Simulation summary

6H-perovskite Ba3LaIr2O9 by r2SCAN → electric field gradient (EFG) V_zz at iridium nuclei 31.2 ×10²¹ V/m², Ir quadrupolar asymmetry parameter η_Q 0.12